Relaxed structures from a DFT study of Ge on Se's site in Zn4SeS3 (P-43m)

They can include metastable forms and reference structures, such as a clean host or a free molecule. Learned potentials proposed many of the starting structures, and made any amorphous part.

A periodic cell (GeS18Se5Zn24, charge -2), relaxed in r2SCAN with forces of up to 0.17 eV/Å left:
48
Lattice="-5.4591 -5.4591 5.4591 -5.4591 5.4591 5.4591 -5.4591 0 -10.9182" pbc="T T T"
Zn -6.857 1.393 -6.901
S -8.162 -2.689 -5.45
Se -5.434 0.002 -5.493
S -8.153 2.689 -5.466
Zn -9.599 -4.107 -4.132
Zn -6.84 -1.379 -4.082
Zn -9.52 1.422 -4.068
S -2.755 0.009 -2.764
S -10.909 -2.685 -2.701
S -5.462 -2.723 -2.728
S -13.624 -0.006 -2.739
S -8.179 0.002 -2.731
S -10.919 2.684 -2.698
Zn -6.861 -4.06 -1.387
Zn -9.537 -1.37 -1.392
Zn -4.019 -1.409 -1.41
Zn -12.344 1.398 -1.389
Zn -6.853 1.407 -1.411
Zn -9.511 4.042 -1.439
S -8.187 -2.7 -0.002
Se -10.935 0.002 0.033
Se -5.442 0.004 -0.038
S -8.187 2.717 -0.002
Zn -9.517 -4.059 1.381
Zn -12.358 -1.41 1.406
Zn -6.837 -1.369 1.389
Zn -9.523 1.406 1.406
Zn -4.032 1.399 1.384
Zn -6.864 4.045 1.433
S -10.912 -2.722 2.724
S -5.466 -2.685 2.696
S -8.196 0.003 2.726
S -2.753 -0.004 2.736
S -5.458 2.684 2.692
S -13.622 0.008 2.757
Zn -6.779 -4.116 4.127
Zn -9.533 -1.379 4.079
Zn -4.055 -1.398 4.055
Zn -6.857 1.421 4.065
Zn -4.134 4.115 4.134
S -8.212 -2.692 5.445
Se -10.94 0.006 5.486
Se -5.458 0.001 5.456
S -8.226 2.688 5.46
Ge -5.458 5.456 5.458
Zn -6.79 4.119 6.781
Zn -6.863 -1.397 6.86
Zn -9.519 1.392 6.9

A periodic cell (GeS18Se5Zn24, atomic moments summing to 1.2 μB), relaxed in r2SCAN:
48
Lattice="-5.4591 -5.4591 5.4591 -5.4591 5.4591 5.4591 -5.4591 0 -10.9182" pbc="T T T"
Zn -6.836 1.378 -6.893
S -8.139 -2.704 -5.5
Se -5.442 -0.007 -5.48
S -8.125 2.703 -5.464
Zn -9.389 -4.088 -4.108
Zn -12.281 -1.413 -4.076
Zn -6.847 -1.378 -4.064
Zn -9.514 1.424 -4.074
S -10.88 -2.779 -2.782
S -13.58 0.015 -2.767
S -10.923 2.792 -2.798
S -5.47 -2.734 -2.739
S -8.187 0.01 -2.741
S -2.773 -0.018 -2.745
Zn -6.852 -4.05 -1.386
Zn -9.515 -1.413 -1.43
Zn -4.09 -1.404 -1.4
Zn -12.27 1.432 -1.447
Zn -6.858 1.394 -1.397
Zn -9.51 4.047 -1.418
Zn -14.845 -1.321 -1.348
S -8.189 -2.721 -0.002
Se -10.905 0 -0.029
Se -5.471 -0.002 0.024
S -8.187 2.723 -0.003
Zn -1.527 -1.321 1.346
Zn -9.526 -4.051 1.384
Zn -12.288 -1.405 1.393
Zn -6.86 -1.415 1.429
Zn -9.518 1.395 1.394
Zn -4.108 1.434 1.441
Zn -6.866 4.049 1.415
S -10.908 -2.734 2.733
S -13.603 -0.019 2.741
S -8.189 0.01 2.736
S -5.496 -2.783 2.78
S -2.795 0.015 2.758
S -5.452 2.792 2.792
Zn -6.991 -4.093 4.116
Zn -9.533 -1.376 4.058
Zn -4.096 -1.414 4.067
Zn -6.862 1.425 4.068
S -8.241 -2.699 5.494
Se -10.934 -0.004 5.475
Se -5.458 0.016 5.456
S -8.246 2.709 5.458
Ge -5.455 5.441 5.451
Zn -9.539 1.382 6.889

A periodic cell (GeS18Se5Zn24, charge +2, atomic moments summing to 1.2 μB), relaxed in r2SCAN:
48
Lattice="-5.4591 -5.4591 5.4591 -5.4591 5.4591 5.4591 -5.4591 0 -10.9182" pbc="T T T"
Zn -6.921 1.284 -6.868
S -8.067 -2.682 -5.524
Se -5.409 0.027 -5.504
S -8.167 2.714 -5.472
Se -10.942 -0.013 -5.429
Ge -11.261 -4.877 -4.869
Zn -6.75 -1.366 -4.074
Zn -9.534 1.396 -4.079
Zn -9.043 -4.016 -4.014
S -11.122 -3.158 -3.167
S -8.139 0.023 -2.796
S -10.877 2.763 -2.764
S -13.629 0.012 -2.721
S -2.729 -0.014 -2.71
Zn -14.75 -1.621 -1.624
Zn -12.231 1.405 -1.451
Zn -6.768 -4.046 -1.39
Zn -4.074 -1.393 -1.382
Zn -6.828 1.422 -1.41
Zn -9.485 4.053 -1.394
Zn -9.174 -1.157 -1.177
S -8.137 -2.766 0.012
Se -10.895 -0.021 -0.042
Se -5.492 -0.018 0.001
S -8.173 2.72 -0.009
Zn -9.504 -4.067 1.405
Zn -12.248 -1.445 1.366
Zn -6.828 -1.415 1.443
Zn -9.496 1.399 1.394
Zn -4.162 1.393 1.412
Zn -6.874 4.085 1.377
Zn -1.536 -1.464 1.533
S -10.896 -2.744 2.704
S -8.176 0.001 2.72
S -10.884 2.73 2.715
S -5.468 -2.782 2.772
S -13.517 -0.066 2.764
S -2.881 -0.039 2.772
S -5.516 2.761 2.774
Zn -7.02 -3.952 4.01
Zn -9.574 -1.34 4
Zn -4.141 -1.451 4.12
Zn -6.884 1.376 4.092
S -8.349 -2.7 5.442
Se -10.899 0.008 5.484
S -8.183 2.748 5.473
Zn -6.951 -1.402 6.76
Zn -9.519 1.407 6.858

A periodic cell (GeS18Se5Zn24, charge -1, atomic moments summing to 0.6 μB), relaxed in r2SCAN:
48
Lattice="-5.4591 -5.4591 5.4591 -5.4591 5.4591 5.4591 -5.4591 0 -10.9182" pbc="T T T"
Zn -6.876 1.423 -6.877
Se -5.48 -0.006 -5.493
S -8.182 2.757 -5.477
S -8.192 -2.754 -5.444
Zn -6.875 -1.404 -4.08
Zn -9.525 1.446 -4.081
Zn -9.501 -4.213 -4.034
S -13.558 0.022 -2.801
S -8.198 0.011 -2.752
S -2.802 -0.026 -2.81
S -10.892 -2.742 -2.732
S -5.47 -2.732 -2.734
S -10.928 2.758 -2.742
Zn -6.828 -4.052 -1.356
Zn -9.528 -1.387 -1.417
Zn -4.058 -1.409 -1.405
Zn -14.948 -1.233 -1.422
Zn -12.306 1.427 -1.41
Zn -6.858 1.391 -1.414
Zn -9.515 4.042 -1.407
S -8.189 -2.708 -0.002
Se -10.92 0.005 0.002
Se -5.457 0 -0.007
S -8.187 2.707 -0.002
Zn -9.55 -4.052 1.353
Zn -12.32 -1.407 1.399
Zn -6.848 -1.392 1.418
Zn -1.428 -1.228 1.414
Zn -9.517 1.392 1.411
Zn -4.072 1.425 1.403
Zn -6.859 4.042 1.403
S -10.908 -2.732 2.729
S -5.484 -2.749 2.732
S -8.178 0.011 2.748
S -5.447 2.754 2.733
S -13.575 -0.025 2.805
S -2.815 0.023 2.792
Zn -6.89 -4.216 4.04
Zn -9.506 -1.402 4.075
Zn -4.089 -1.441 4.087
Zn -6.85 1.446 4.076
S -8.187 -2.75 5.439
Ge -5.452 -5.451 5.452
Se -10.896 -0.003 5.488
Se -5.457 0.008 5.455
S -8.191 2.76 5.471
Zn -6.825 -1.44 6.825
Zn -9.498 1.424 6.875

A periodic cell (GeS18Se5Zn24, charge +1, atomic moments summing to 1.8 μB), relaxed in r2SCAN:
48
Lattice="-5.4591 -5.4591 5.4591 -5.4591 5.4591 5.4591 -5.4591 0 -10.9182" pbc="T T T"
Zn -6.846 1.389 -6.855
Zn -9.528 -1.39 -6.847
S -8.176 -2.723 -5.476
Se -5.452 -0.003 -5.46
S -8.176 2.732 -5.454
Zn -6.848 -1.388 -4.05
Zn -9.504 1.39 -4.064
Zn -9.435 -3.978 -3.984
S -10.93 -2.723 -2.729
S -5.46 -2.729 -2.734
S -8.183 0.002 -2.731
S -2.74 -0.006 -2.734
S -10.898 2.732 -2.732
Zn -6.85 -4.043 -1.395
Zn -9.499 -1.392 -1.398
Zn -4.083 -1.392 -1.402
Zn -12.301 1.394 -1.397
Zn -6.86 1.407 -1.404
Zn -9.505 4.064 -1.39
S -8.188 -2.73 -0.002
Se -10.906 0.001 -0.006
Se -5.47 0 0.002
S -8.188 2.728 -0.003
Zn -9.528 -4.044 1.392
Zn -12.294 -1.391 1.398
Zn -6.878 -1.392 1.395
Zn -9.516 1.408 1.401
Zn -4.075 1.394 1.393
Zn -6.873 4.065 1.386
Zn -1.478 -1.476 1.475
S -10.917 -2.729 2.729
S -5.444 -2.723 2.724
S -13.637 -0.005 2.73
S -8.195 0.002 2.727
S -2.734 0.01 2.729
S -5.479 2.732 2.726
Zn -6.941 -3.978 3.979
Zn -9.529 -1.389 4.047
Zn -6.871 1.39 4.059
S -8.198 2.732 5.449
Ge -5.459 -5.451 5.457
S -8.201 -2.724 5.47
Se -10.925 -0.004 5.455
Se -5.458 0.013 5.457
Zn -6.849 -1.391 6.843
Zn -9.53 1.388 6.849
S -8.181 0.013 8.182
Zn -9.438 -1.475 9.437

A periodic cell (GeS18Se5Zn24, charge +3, atomic moments summing to 0.5 μB), relaxed in r2SCAN:
48
Lattice="-5.4591 -5.4591 5.4591 -5.4591 5.4591 5.4591 -5.4591 0 -10.9182" pbc="T T T"
Zn -7.017 -1.388 -9.351
S -8.346 -0.044 -8.026
Zn -9.618 -1.479 -6.725
Zn -6.948 1.29 -6.731
S -8.1 -2.724 -5.494
Se -5.422 -0.026 -5.475
S -8.217 2.738 -5.432
Ge -11.617 -4.486 -4.708
Zn -9.558 1.392 -4.053
Zn -6.771 -1.399 -4.05
Zn -12.323 -1.343 -4.022
Zn -9.078 -3.892 -3.876
S -11.02 -2.994 -2.859
S -2.73 -0.069 -2.784
S -8.158 0.001 -2.794
S -5.435 2.683 -2.789
S -10.914 2.787 -2.779
S -13.649 0.022 -2.697
Zn -4.064 -1.428 -1.403
Zn -12.224 1.408 -1.429
Zn -6.853 1.409 -1.434
Zn -9.507 4.041 -1.407
Zn -9.263 -1.266 -1.266
Se -10.881 -0.034 -0.051
Se -5.459 -0.005 -0.061
S -8.125 -2.792 -0.018
S -8.179 2.71 -0.047
Zn -9.504 -4.088 1.344
Zn -12.259 -1.423 1.346
Zn -6.816 -1.397 1.337
Zn -6.86 4.021 1.326
Zn -9.48 1.392 1.362
Zn -4.184 1.276 1.485
S -5.394 -2.724 2.672
S -13.559 -0.071 2.743
S -8.119 -0.004 2.69
S -10.874 2.69 2.712
S -5.497 2.736 2.74
Zn -7.031 -3.882 3.634
Zn -9.689 -1.216 3.778
Zn -3.834 3.814 3.82
Zn -12.214 1.36 4.067
Zn -6.863 1.391 4.093
Se -10.835 -0.049 5.482
Se -5.504 -0.013 5.503
S -8.13 2.789 5.46
S -7.993 -3.034 5.606
Zn -9.446 1.412 6.8

A periodic cell (GeS18Se5Zn24, charge +4), relaxed in r2SCAN:
48
Lattice="-5.4591 -5.4591 5.4591 -5.4591 5.4591 5.4591 -5.4591 0 -10.9182" pbc="T T T"
Zn -6.746 1.296 -7.008
S -8.191 -2.635 -5.536
Se -5.482 0.082 -5.443
S -8.232 2.826 -5.426
Ge -9.864 4.417 -4.466
Zn -6.843 -1.335 -4.066
Zn -9.498 1.253 -4.089
Zn -9.259 -3.619 -3.824
S -10.842 2.885 -2.875
S -5.467 -2.677 -2.781
S -10.966 -2.649 -2.744
S -8.17 0.019 -2.732
S -2.741 0.011 -2.729
Zn -9.503 -1.337 -1.407
Zn -4.128 -1.315 -1.416
Zn -6.871 1.45 -1.402
Zn -12.49 1.254 -1.257
Zn -6.67 -3.774 -1.206
Zn -9.528 4.103 -1.221
S -8.236 -2.672 0.002
Se -5.514 0.027 -0.019
Se -10.867 0.092 -0.044
S -8.19 2.752 0.003
Zn -4.154 1.435 1.316
Zn -9.506 -4.021 1.41
Zn -12.091 -1.37 1.363
Zn -6.893 -1.329 1.399
Zn -9.489 1.45 1.423
Zn -6.902 4.112 1.375
Zn -1.848 -1.63 1.627
S -13.781 -0.081 2.559
S -10.901 -2.721 2.741
S -5.478 -2.71 2.717
S -8.214 0.029 2.729
S -2.808 0.078 2.712
S -5.529 2.751 2.703
Zn -7.14 -3.784 3.812
Zn -9.525 -1.355 4.039
Zn -4.163 -1.338 4.039
Zn -6.919 1.425 4.037
Se -10.975 -0.01 5.413
Se -5.506 0.06 5.42
S -8.272 2.747 5.404
S -8.21 -2.697 5.476
Zn -6.869 -1.341 6.783
Zn -9.635 1.413 6.786
S -8.218 0.076 8.122
Zn -9.317 -1.606 9.128

A periodic cell (GeS18Se5Zn24, charge +3, atomic moments summing to 0.6 μB), relaxed in r2SCAN:
48
Lattice="-5.4591 -5.4591 5.4591 -5.4591 5.4591 5.4591 -5.4591 0 -10.9182" pbc="T T T"
Zn -6.95 1.266 -6.772
Zn -9.618 -1.476 -6.72
S -8.105 -2.733 -5.494
Se -5.422 -0.016 -5.486
Se -10.953 -0.002 -5.412
S -8.183 2.732 -5.444
Zn -6.762 -1.4 -4.06
Zn -9.548 1.411 -4.059
Zn -9.034 -3.855 -3.811
S -11.105 -3.113 -3.058
S -2.731 -0.05 -2.769
S -8.142 0.018 -2.805
S -10.911 2.806 -2.788
S -13.64 0.02 -2.694
Zn -4.063 -1.421 -1.396
Zn -12.214 1.415 -1.443
Zn -6.834 1.429 -1.442
Zn -9.499 4.038 -1.394
Zn -9.139 -1.151 -1.156
Se -5.47 -0.004 -0.056
S -8.108 -2.803 -0.012
Se -10.882 -0.025 -0.048
S -8.175 2.702 -0.033
Zn -6.868 4.043 1.333
Zn -9.512 -4.082 1.359
Zn -12.234 -1.43 1.366
Zn -6.822 -1.387 1.359
Zn -9.484 1.384 1.388
Zn -4.231 1.308 1.491
Zn -1.583 -1.409 1.551
S -10.871 -2.76 2.688
S -5.386 -2.705 2.665
S -8.137 -0.023 2.715
S -10.871 2.701 2.716
S -13.543 -0.077 2.756
S -5.516 2.758 2.767
S -2.911 -0.045 2.867
Zn -6.949 -3.923 3.665
Zn -3.824 3.812 3.825
Zn -9.542 -1.372 3.936
Zn -12.179 1.346 4.071
Zn -6.873 1.38 4.089
S -8.165 -2.917 5.532
Se -10.822 -0.066 5.481
S -8.151 2.768 5.46
Ge -6.295 -4.523 6.084
Zn -6.919 -1.334 6.827
Zn -9.463 1.399 6.813

A periodic cell (GeS36Se11Zn48, charge -2), relaxed in r2SCAN:
96
Lattice="5.4591 10.9182 5.4591 5.4591 5.4591 -10.9182 -5.4591 10.9182 -5.4591" pbc="T T T"
S 2.734 21.837 -13.641
Zn 1.398 14.975 -12.352
Se 0.009 10.916 -10.913
S 2.732 13.64 -10.923
Se -0.003 16.381 -10.932
S 2.733 19.119 -10.912
Zn 4.051 9.486 -9.528
Zn 1.407 12.314 -9.521
Zn -1.406 14.977 -9.537
Zn 4.058 14.964 -9.534
Zn 1.399 17.772 -9.534
Zn 4.063 20.456 -9.515
Zn 6.856 23.272 -9.518
S 5.456 8.23 -8.154
S 2.724 10.916 -8.19
S -0.002 13.644 -8.206
S 5.455 13.642 -8.193
S 2.736 16.376 -8.2
S 5.459 19.112 -8.197
S 2.722 21.832 -8.174
S 5.452 24.53 -8.151
Zn 4.051 6.863 -6.893
Zn 1.38 9.519 -6.865
Zn 6.843 9.531 -6.853
Zn -1.435 12.32 -6.867
Zn 4.056 12.307 -6.871
Zn 1.392 14.966 -6.887
Zn 6.893 14.97 -6.86
Zn 4.079 17.768 -6.865
Zn 1.387 20.427 -6.856
Zn 6.86 20.449 -6.858
Zn 4.07 23.231 -6.836
Se 0.003 5.459 -5.451
S 2.71 8.186 -5.46
Ge -5.453 10.909 -5.455
Se -0.012 10.924 -5.46
S 2.721 13.643 -5.469
S -2.693 13.689 -5.461
Se 0.021 16.377 -5.484
Se 5.472 16.372 -5.46
S 2.739 19.098 -5.475
S 8.155 19.136 -5.471
Se 5.434 10.918 -5.439
S 8.152 13.611 -5.448
Zn 1.397 6.854 -4.052
Zn -1.434 9.517 -4.062
Zn 4.031 9.507 -4.067
Zn -4.136 12.253 -4.136
Zn 1.39 12.313 -4.056
Zn 6.852 12.312 -4.053
Zn -1.393 14.993 -4.073
Zn 4.064 14.969 -4.075
Zn 9.592 15.053 -4.127
Zn 1.407 17.77 -4.066
Zn 6.898 17.776 -4.058
Zn 4.069 20.437 -4.07
S 0.012 19.07 -2.765
S 2.766 21.827 -2.766
S 2.729 5.457 -2.734
S -0.005 8.182 -2.727
S 5.45 8.184 -2.738
S -2.702 10.924 -2.702
S 2.722 10.917 -2.72
S 5.443 13.64 -2.72
S 0.007 13.66 -2.725
S 2.746 16.373 -2.737
S 8.149 16.37 -2.691
S 5.46 19.102 -2.739
Zn 1.391 4.026 -1.406
Zn -1.4 6.839 -1.401
Zn 4.049 6.848 -1.403
Zn 1.385 9.505 -1.4
Zn -1.403 12.31 -1.403
Zn 4.059 12.309 -1.377
Zn 1.403 14.998 -1.397
Zn 6.847 14.977 -1.388
Zn -1.399 17.817 -1.399
Zn 4.082 17.774 -1.393
Zn 1.335 20.506 -1.319
Se 0.001 5.448 0.002
S 2.727 8.183 -0.004
Se -0.001 10.917 0
Se 5.461 10.911 0.014
S 8.181 13.642 0.001
S 2.721 13.655 -0.001
Se -0.001 16.393 0
S 2.769 19.067 -0.005
Zn 1.403 6.847 1.403
Zn 4.061 9.51 1.434
Zn 1.405 12.304 1.403
Zn 6.862 12.315 1.44
Zn 4.061 14.99 1.399
S 2.703 10.913 2.702
S 5.449 13.678 2.696
S 2.723 16.382 2.721
Zn 4.143 12.235 4.138

A periodic cell (GeS36Se11Zn48, atomic moments summing to 1.2 μB), relaxed in r2SCAN:
96
Lattice="5.4591 10.9182 5.4591 5.4591 5.4591 -10.9182 -5.4591 10.9182 -5.4591" pbc="T T T"
S 2.725 10.933 -13.64
Zn 1.392 14.983 -12.334
Ge 5.449 5.517 -10.92
Se -0.025 10.954 -10.928
S 2.719 13.646 -10.935
Se -0.002 16.386 -10.932
S 2.722 19.116 -10.932
Se 5.459 21.855 -10.914
Zn 4.068 9.49 -9.535
Zn 1.409 12.318 -9.519
Zn -1.396 14.991 -9.523
Zn 4.043 14.969 -9.532
Zn 1.389 17.794 -9.529
Zn 6.824 17.797 -9.546
Zn 4.039 20.446 -9.535
Zn 6.853 23.252 -9.506
S 5.494 8.15 -8.241
S -2.699 10.949 -8.186
S 2.727 10.902 -8.204
S 5.437 13.636 -8.206
S 0.025 13.672 -8.194
S 2.72 16.39 -8.209
S 8.12 16.369 -8.237
S 5.436 19.125 -8.202
S 2.714 21.854 -8.206
S 5.436 24.608 -8.227
Zn 4.076 6.865 -6.892
Zn 1.39 9.512 -6.873
Zn 6.851 9.508 -6.89
Zn -1.356 12.345 -6.859
Zn 4.041 12.311 -6.878
Zn 1.411 15.004 -6.853
Zn 6.817 14.988 -6.886
Zn 4.038 17.788 -6.878
Zn 1.391 20.452 -6.867
Zn 6.819 20.466 -6.871
Zn 4.04 23.261 -6.879
Zn 9.386 17.687 -6.803
S 2.719 2.743 -5.454
S 2.731 8.181 -5.479
Se 0.018 10.92 -5.452
Se 5.445 10.903 -5.488
S 2.725 13.647 -5.466
S 8.142 13.645 -5.489
S -2.68 13.676 -5.468
Se 5.428 16.384 -5.475
S 2.718 19.121 -5.465
S 8.126 19.143 -5.459
Se 0.012 5.45 -5.433
S -2.673 8.17 -5.422
Se 0.027 16.403 -5.436
Zn 1.426 6.855 -4.051
Zn 4.049 9.509 -4.076
Zn -3.928 12.24 -4.097
Zn 6.819 12.307 -4.077
Zn 4.044 14.98 -4.07
Zn 9.405 14.988 -4.085
Zn 6.816 17.795 -4.081
Zn 4.051 20.445 -4.077
Zn -1.353 9.513 -4.025
Zn 1.41 12.32 -4.045
Zn -1.38 14.999 -4.05
Zn 1.398 17.822 -4.025
S 2.744 5.456 -2.711
S 0.038 8.176 -2.708
S 5.454 8.198 -2.732
S -2.665 10.903 -2.685
S 2.743 10.917 -2.723
S 0.018 13.664 -2.721
S 5.444 13.65 -2.74
S -2.716 16.391 -2.722
S 2.736 16.398 -2.726
S 8.146 16.406 -2.733
S 5.438 19.117 -2.733
S 0.03 19.172 -2.667
Zn 1.388 4.043 -1.405
Zn -1.384 6.851 -1.393
Zn 4.08 6.861 -1.384
Zn 1.435 9.512 -1.379
Zn -1.371 12.333 -1.38
Zn 4.053 12.323 -1.386
Zn 1.413 15.004 -1.393
Zn 6.838 14.971 -1.402
Zn -1.383 17.803 -1.399
Zn 4.086 17.758 -1.387
Zn 1.525 20.475 -1.317
Se 0.012 5.453 0.009
S 2.76 8.186 0.021
Se 0.001 10.903 -0.004
Se 5.464 10.929 0.01
S 2.732 13.666 0.008
Zn 1.412 6.858 1.404
Zn 4.075 9.533 1.424
Zn 6.845 12.337 1.427
Zn 4.068 14.968 1.437
S 5.421 13.613 2.78

A periodic cell (GeS36Se11Zn48, charge +2, atomic moments summing to 1.2 μB), relaxed in r2SCAN:
96
Lattice="5.4591 10.9182 5.4591 5.4591 5.4591 -10.9182 -5.4591 10.9182 -5.4591" pbc="T T T"
Zn 1.373 14.942 -12.297
Zn 4.081 23.253 -12.294
Se 5.447 10.897 -10.924
S 2.731 13.628 -10.935
Se -0.023 16.367 -10.946
S 2.741 19.047 -10.926
Se 5.437 21.811 -10.926
Ge 5.113 6.032 -10.341
Zn 3.964 9.522 -9.634
Zn 1.409 12.295 -9.545
Zn 6.823 12.328 -9.544
Zn -1.414 14.96 -9.538
Zn 4.038 14.969 -9.534
Zn 1.353 17.749 -9.515
Zn 6.854 17.765 -9.515
Zn 4.041 20.424 -9.51
Zn 6.804 23.208 -9.509
S 5.238 7.737 -8.644
S 2.734 10.883 -8.213
S -2.75 10.967 -8.182
S 0.021 13.647 -8.232
S 5.448 13.644 -8.207
S 2.712 16.371 -8.215
S 8.193 16.368 -8.166
S 5.416 19.08 -8.217
S 2.702 21.833 -8.209
S 8.147 21.836 -8.19
S 5.426 24.574 -8.195
Zn 3.962 6.746 -6.872
Zn 1.391 9.498 -6.885
Zn -1.321 12.322 -6.892
Zn 4.039 12.325 -6.903
Zn 1.398 14.97 -6.883
Zn 6.823 14.975 -6.869
Zn 4.018 17.771 -6.873
Zn 9.37 17.913 -6.923
Zn 1.383 20.424 -6.877
Zn 6.739 20.472 -6.922
Zn 4.003 23.238 -6.861
Zn 7.162 9.761 -6.627
S 2.73 8.163 -5.503
Se 0.01 10.899 -5.477
Se 5.423 10.892 -5.502
S 2.715 13.627 -5.484
S -2.631 13.707 -5.524
S 8.17 13.653 -5.468
Se 0.02 16.398 -5.485
Se 5.402 16.351 -5.488
S 2.712 19.116 -5.462
S 8.017 19.137 -5.496
Se 5.411 21.86 -5.464
S -2.756 8.19 -5.417
Zn 1.41 6.826 -4.085
Zn -1.321 9.472 -4.063
Zn 4.043 9.478 -4.071
Zn 1.412 12.29 -4.082
Zn 6.815 12.302 -4.065
Zn -1.318 15.006 -4.065
Zn 4.022 14.963 -4.071
Zn 1.404 17.775 -4.067
Zn 6.733 17.763 -4.076
Zn 4.041 20.44 -4.076
Zn -3.578 12.349 -4.018
Zn 9.357 14.906 -3.936
S 2.722 10.886 -2.753
S 5.399 13.607 -2.753
S -2.694 16.407 -2.771
S 2.728 5.438 -2.744
S 0.022 8.138 -2.733
S 5.442 8.177 -2.742
S -2.632 10.833 -2.671
S 0.015 13.631 -2.746
S 8.009 16.334 -2.706
S 2.707 16.372 -2.728
S -0.014 19.14 -2.715
S 5.4 19.11 -2.719
Zn 1.637 20.238 -1.604
Zn 1.38 4.071 -1.424
Zn -1.413 6.838 -1.416
Zn 4.039 6.85 -1.416
Zn 1.398 9.495 -1.419
Zn -1.316 12.299 -1.381
Zn 4.018 12.291 -1.407
Zn 6.734 14.904 -1.368
Zn 1.392 14.96 -1.404
Zn 4.036 17.748 -1.39
S 2.723 8.175 -0.003
Se 0.028 10.883 0.014
Se 5.441 10.906 -0.02
S 2.711 13.633 0.001
S 8.144 13.645 -0.001
Se 5.415 16.365 0.021
Zn 4.035 9.532 1.37
Zn 6.807 12.319 1.372
Zn 4.008 14.974 1.405
S 5.436 13.644 2.739

A periodic cell (GeS36Se11Zn48, charge +4), relaxed in r2SCAN:
96
Lattice="5.4591 10.9182 5.4591 5.4591 5.4591 -10.9182 -5.4591 10.9182 -5.4591" pbc="T T T"
S 0.027 13.617 -13.605
S 2.746 16.338 -13.611
Zn 4.053 12.372 -12.304
Zn 1.391 14.984 -12.258
Se 0.008 10.909 -10.86
S -2.702 13.636 -10.894
S 2.721 13.659 -10.897
Se 0.004 16.356 -10.864
Se 5.463 16.353 -10.911
S 2.741 19.06 -10.902
Se 5.441 21.812 -10.902
S 2.777 8.104 -10.823
Ge 4.326 6.473 -9.887
Zn 4.024 9.735 -9.515
Zn 1.393 12.362 -9.489
Zn 6.848 12.372 -9.506
Zn -1.408 14.98 -9.454
Zn 4.048 15.003 -9.501
Zn 1.376 17.786 -9.467
Zn 4.046 20.415 -9.498
S 2.762 5.528 -8.252
S 5.291 8.013 -8.349
S -2.744 10.954 -8.161
S -0.004 13.659 -8.161
S 5.447 13.666 -8.181
S 8.155 16.348 -8.202
S 2.718 16.389 -8.183
S 5.444 19.074 -8.184
S 2.72 21.828 -8.194
S -0.048 8.231 -8.131
S 2.693 10.948 -8.143
Zn 6.665 20.62 -7.052
Zn 4.046 12.373 -6.853
Zn 6.794 14.995 -6.85
Zn 1.383 20.433 -6.859
Zn 1.388 9.539 -6.817
Zn -1.354 12.315 -6.839
Zn 1.409 14.994 -6.846
Zn 3.991 17.792 -6.848
Zn 4.043 23.17 -6.825
Zn 4.023 6.839 -6.632
Zn 7.157 9.785 -6.589
Se 0.026 5.493 -5.468
Se 5.404 10.899 -5.473
S 8.141 13.625 -5.487
S -2.717 13.681 -5.478
Se 0.002 16.391 -5.464
Se 5.394 16.371 -5.468
S -2.743 8.201 -5.417
S 2.7 8.22 -5.419
Se 0.003 10.936 -5.434
S 2.716 13.655 -5.447
S 2.7 19.121 -5.441
Zn -1.348 9.523 -4.061
Zn -1.339 14.999 -4.059
Zn 1.379 17.767 -4.063
Zn 4.021 20.426 -4.06
Zn 1.405 6.867 -4.012
Zn 4.052 9.512 -3.998
Zn 1.411 12.327 -4.044
Zn 6.8 12.271 -4.044
Zn 3.993 14.991 -4.048
Zn 6.603 17.788 -4.033
Zn -3.654 12.584 -3.78
Zn 9.25 14.567 -3.789
S 5.429 13.647 -2.756
S -2.705 16.406 -2.755
S 0.03 2.767 -2.746
S -2.7 5.47 -2.73
S 2.725 5.47 -2.709
S -0.002 8.194 -2.719
S 5.449 8.192 -2.709
S 2.722 10.927 -2.725
S -0.004 13.644 -2.726
S 2.701 16.392 -2.71
S -0.036 19.135 -2.723
Zn 1.64 20.188 -1.639
Zn 1.397 4.116 -1.384
Zn 4.055 6.87 -1.378
Zn 1.412 9.524 -1.401
Zn -1.335 12.309 -1.377
Zn 4.027 12.315 -1.407
Zn 1.384 14.972 -1.403
Zn -1.362 17.768 -1.383
Zn 4.024 17.757 -1.39
Zn 6.689 14.774 -1.231
Se 0.008 5.504 -0.001
S 2.721 8.194 0.004
Se 5.448 10.934 -0.018
S 2.721 13.655 -0.002
Zn 4.057 9.53 1.34
Zn 4.051 15.001 1.341
Zn 1.371 12.323 1.352
Zn 6.843 12.288 1.371
Zn 1.389 17.733 1.381
Zn 3.795 12.581 3.664
